Calculated properties

gas-phase dissociation SiH3(SMe) → SiH2(SMe) + H by r2SCAN-D4//ωB97X-D3(BJ) (remark: not checked against measurements) → BDE at 0 K 3.59 eV
TiSi2 (space group #70), C54 structure, axes b < a < c, in shear on (001) along [110], other stresses relaxed by r2SCAN meta-GGA → strain perpendicular to the slip plane at a shear strain of 21% 1.8 %, strain perpendicular to the slip plane at a shear strain of 23.6% 2.6 %, strain perpendicular to the slip plane at a shear strain of 24.5% 2.8 %, strain perpendicular to the slip plane at a shear strain of 25.4% 3.1 %, strain perpendicular to the slip plane at a shear strain of 26.2% 3.3 %, strain perpendicular to the slip plane at a shear strain of 28% 3.6 %
indium zinc oxide (amorphous, 1 In per 3 Zn), O atom (bonded to 1 In and 3 Zn; 2.85 Å from the defect) at interstitial H (charge +1; as a hydroxyl; nearest metals Zn at 2.3 Å, In at 2.7 Å, Zn at 2.7 Å, Zn at 2.8 Å and In at 2.8 Å) by LAK on r2SCAN geometries (remark: such values missed their lab check; a learned potential made the glass) → ¹⁷O NMR quadrupolar coupling parameter C_Q -3.33 MHz
a-InGaZnO (In:Ga:Zn = 1:3:6), Zn atom (bonded to 4 O; 3.78 Å from the defect) at an O vacancy (charge 0; the missing O was bonded to 1 In, 1 Ga and 2 Zn; nearest metals Ga at 1.7 Å, Zn at 1.7 Å, Zn at 1.9 Å, In at 2.8 Å and Ga at 3.5 Å) by HSE06 on r2SCAN geometries (remark: such values missed their lab check; a learned potential made the glass) → ⁶⁷Zn quadrupolar coupling constant C_Q 17.0 MHz